Simulation summary

[r2SCAN+rVV10 and r2SCAN] C18H6Mg3O12 [R-3]: effective longitudinal optical phonon frequency = 62 meV
[DFT (r2SCAN)] lithium indium rhodium oxide (LiInRh4O8) [F-43m]: effective longitudinal optical phonon frequency = 61 meV
[r2SCAN+rVV10 and r2SCAN] PtP2S6 [C2]: effective longitudinal optical phonon frequency = 43 meV
[r2SCAN+rVV10 and r2SCAN] MgSe (magnesium selenide) [R3m]: effective longitudinal optical phonon frequency = 43 meV
[r2SCAN+rVV10 and r2SCAN] silver magnesium gallium selenide (AgMgGaSe3) [Cm]: effective longitudinal optical phonon frequency = 31 meV
[DFT (r2SCAN)] Sm2Sn2O7 (samarium stannate) [Fd-3m]: effective longitudinal optical phonon frequency = 60 meV
[DFT (r2SCAN)] Pr3Si2S8Br [C2/c]: effective longitudinal optical phonon frequency = 26 meV
[r2SCAN+rVV10 and r2SCAN] Ga2Te5 (digallium pentatelluride) [Cc]: effective longitudinal optical phonon frequency = 13 meV
[r2SCAN+rVV10 and r2SCAN] Ba4GeP4 [P-43n]: effective longitudinal optical phonon frequency = 28 meV
[r2SCAN+rVV10 and r2SCAN] lanthanum copper tin selenide (La3CuSnSe7) [P63]: effective longitudinal optical phonon frequency = 21 meV
[DFT (r2SCAN)] SrTi2O5 [Cmcm]: effective longitudinal optical phonon frequency = 81 meV
[DFT (r2SCAN)] Ga5O8H [P63mc]: effective longitudinal optical phonon frequency = 78 meV
[r2SCAN+rVV10 and r2SCAN] barium lanthanum silver sulfide (BaLaAgS3) [Cmcm]: effective longitudinal optical phonon frequency = 30 meV
[DFT (r2SCAN)] sodium terbium sulfide (NaTbS2) [R-3m]: effective longitudinal optical phonon frequency = 38 meV
[DFT (r2SCAN)] AuO [P21/c]: effective longitudinal optical phonon frequency = 55 meV
[DFT (r2SCAN)] barium magnesium gallium nitride (BaMg2Ga2N4) [Cm]: effective longitudinal optical phonon frequency = 57 meV